Simulation summary

| crystal | system | theory | remark | quadrupole coupling C_Q of ⁷¹Ga [MHz] |
|---|---|---|---|---|
| amorphous InGaZnO4 quenched at 3 K/ps | Ga atom (bonded to 5 O; 2.96 Å from the defect) at an O vacancy (charge +2; the missing O was bonded to 3 In; nearest metals In at 1.9 Å, In at 2.3 Å, In at 2.3 Å, Ga at 3.0 Å and Ga at 3.5 Å) | HSE06 on r2SCAN geometries | such values missed their lab check; a learned potential made the glass | 11.0 |